Computed values

Q: What does r²SCAN+rVV10 with HSE06 band edges give for a Si(100)/BiOBr(001) stack?
A: The valence offset (film less substrate) is 2.76 eV and the conduction offset (film less substrate) is 1.08 eV.

Task: estimate the r²SCAN+rVV10 with HSE06 band edges result for an OsSi(110)/GaAs(110) stack.
Answer: valence offset (film less substrate) 0.760 eV and conduction offset (film less substrate) 0.248 eV

Task: estimate the r²SCAN+rVV10 with HSE06 band edges result for a Rb2PtS2(011)/AlP(110) stack.
Answer: valence offset (film less substrate) 1.48 eV and conduction offset (film less substrate) 1.62 eV

Task: estimate the r²SCAN+rVV10 with HSE06 band edges result for a SrO(100)/NaF(100) stack.
Answer: valence offset (film less substrate) 3.98 eV and conduction offset (film less substrate) -0.0813 eV

Q: What does r²SCAN+rVV10 with HSE06 band edges give for an InP(110)/P2O5(100) stack?
A: The valence offset (film less substrate) is 5.57 eV and the conduction offset (film less substrate) is -0.658 eV.

Q: What does r²SCAN+rVV10 with HSE06 band edges give for a WSe2(0001)/tetragonal PbTiO3(100) stack?
A: The valence offset (film less substrate) is 0.759 eV and the conduction offset (film less substrate) is -0.683 eV.

Task: estimate the r²SCAN+rVV10 with HSE06 band edges result for I41/a HfGeO4(001) on Fm-3m CaO(100).
Answer: valence offset (film less substrate) -3.02 eV and conduction offset (film less substrate) -2.09 eV

Task: estimate the r²SCAN+rVV10 with HSE06 band edges result for a GaSb(110)/PbSe(110) stack.
Answer: valence offset (film less substrate) 0.634 eV and conduction offset (film less substrate) 0.938 eV

Q: What does r²SCAN+rVV10 with HSE06 band edges give for a SnF4(001)/PbTe(100) stack?
A: The valence offset (film less substrate) is -5.60 eV and the conduction offset (film less substrate) is -0.438 eV.

Q: What does r²SCAN+rVV10 with HSE06 band edges give for a Na3As(10-11)/ferroelectric orthorhombic HfO2(100) stack?
A: The valence offset (film less substrate) is 4.29 eV and the conduction offset (film less substrate) is -1.03 eV.

Q: What does r²SCAN+rVV10 with HSE06 band edges give for a LiC(101)/GaAs(110) stack?
A: The valence offset (film less substrate) is -2.38 eV and the conduction offset (film less substrate) is 0.962 eV.

Q: What does r²SCAN+rVV10 with HSE06 band edges give for R-3m Sb2Te3(0001) on P212121 KAs(010)?
A: The valence offset (film less substrate) is -0.266 eV and the conduction offset (film less substrate) is -1.40 eV.

Q: What does r²SCAN+rVV10 with HSE06 band edges give for a RhF3(10-14)/SrO2(001) stack?
A: The valence offset (film less substrate) is 0.575 eV and the conduction offset (film less substrate) is -0.927 eV.

Task: estimate the r²SCAN+rVV10 with HSE06 band edges result for a BiTaO4(010)/Ta3N5(001) stack, coincidence cell 2.
Answer: valence offset (film less substrate) -1.64 eV and conduction offset (film less substrate) 0.338 eV

Task: estimate the r²SCAN+rVV10 with HSE06 band edges result for a Sr2Si(100)/Ge(111) stack.
Answer: valence offset (film less substrate) -0.398 eV and conduction offset (film less substrate) -0.277 eV

Task: estimate the r²SCAN+rVV10 with HSE06 band edges result for P63mc CdBr2(0001) [4H polytype] on I4/mmm Pr2O2Te(101) (remark: 4f levels left out).
Answer: valence offset (film less substrate) -3.96 eV and conduction offset (film less substrate) -2.32 eV

Task: estimate the r²SCAN+rVV10 with HSE06 band edges result for a CaMnO3(010)/Cu2ZnSnS4(100) stack.
Answer: valence offset (film less substrate) -1.51 eV and conduction offset (film less substrate) -0.927 eV

Q: What does r²SCAN+rVV10 with HSE06 band edges give for a PbBi2S4(100)/hexagonal CdS(0001)A stack?
A: The valence offset (film less substrate) is 0.158 eV and the conduction offset (film less substrate) is -0.751 eV.

Task: estimate the r²SCAN+rVV10 with HSE06 band edges result for a PbCl2(100)/Si(111) stack, coincidence cell 3.
Answer: valence offset (film less substrate) -2.37 eV and conduction offset (film less substrate) 0.777 eV

Q: What does r²SCAN+rVV10 with HSE06 band edges give for P2/c ScNbO4(010) on P-31m BaSb2O6(10-11)?
A: The valence offset (film less substrate) is 0.161 eV and the conduction offset (film less substrate) is 0.432 eV.

Task: estimate the r²SCAN+rVV10 with HSE06 band edges result for an InSb(111)A/Ca2Ge(001) stack.
Answer: valence offset (film less substrate) -0.256 eV and conduction offset (film less substrate) -0.862 eV

Q: What does r²SCAN+rVV10 with HSE06 band edges give for a Sc2S3(001)/Si(110) stack?
A: The valence offset (film less substrate) is -1.63 eV and the conduction offset (film less substrate) is -0.813 eV.

Q: What does r²SCAN+rVV10 with HSE06 band edges give for a Cu2HgGeS4(110)/Sc2S3(001) stack?
A: The valence offset (film less substrate) is 0.105 eV and the conduction offset (film less substrate) is -0.743 eV.

Q: What does r²SCAN+rVV10 with HSE06 band edges give for Pa-3 PtP2(100) on Fd-3m Si(100)?
A: The valence offset (film less substrate) is -0.330 eV and the conduction offset (film less substrate) is 0.311 eV.

Task: estimate the r²SCAN+rVV10 with HSE06 band edges result for R-3m GeSb2Te4(0001) on I-42d AgGaTe2(101).
Answer: valence offset (film less substrate) 0.233 eV and conduction offset (film less substrate) -0.598 eV

Q: What does r²SCAN+rVV10 with HSE06 band edges give for a CaTiSiO5(100)/BaAgSb(0001) stack?
A: The valence offset (film less substrate) is -4.89 eV and the conduction offset (film less substrate) is -0.508 eV.

Q: What does r²SCAN+rVV10 with HSE06 band edges give for P-4m2 AlInP2(112) [zincblende (110)] on P-3m1 ZrSe2(0001)?
A: The valence offset (film less substrate) is 0.0215 eV and the conduction offset (film less substrate) is 1.36 eV.

Q: What does r²SCAN+rVV10 with HSE06 band edges give for P63mc KSnAs(10-10) on Pm-3m BaZrO3(100)?
A: The valence offset (film less substrate) is 3.92 eV and the conduction offset (film less substrate) is 0.105 eV.

Q: What does r²SCAN+rVV10 with HSE06 band edges give for F-43m AlP(110) on I-42d MgSiAs2(100)?
A: The valence offset (film less substrate) is -0.266 eV and the conduction offset (film less substrate) is 0.242 eV.

Q: What does r²SCAN+rVV10 with HSE06 band edges give for a cubic ZnS(110)/Y2MoO6(100) stack?
A: The valence offset (film less substrate) is 1.01 eV and the conduction offset (film less substrate) is 1.08 eV.

Task: estimate the r²SCAN+rVV10 with HSE06 band edges result for a LiZnP(110)/tetragonal BaTiO3(100) stack, coincidence cell 3.
Answer: valence offset (film less substrate) 3.00 eV and conduction offset (film less substrate) 1.57 eV

Task: estimate the r²SCAN+rVV10 with HSE06 band edges result for a BaF2(111)/Sb2Te3(0001) stack.
Answer: valence offset (film less substrate) -4.24 eV and conduction offset (film less substrate) 4.38 eV